Crystal; Space group; Method; Result
Cs2KIrF6; Fm-3m; DFT (r2SCAN); "distance to the convex hull 0.0 meV per atom; atomisation energy per atom 4.02 eV per atom; ρ 5.39 g cm⁻³; E_form (SOC) -2.565 eV per atom"
Sc2Mg2Pd; No. 139; DFT (r2SCAN); "ε_2^inter(0.5 eV) 58; ε_2^inter(0.75 eV) 40; ε_2^inter(1 eV) 30; ε_2^inter(1.25 eV) 27; ε_2^inter(1.5 eV) 22; ε_2^inter(2 eV) 14"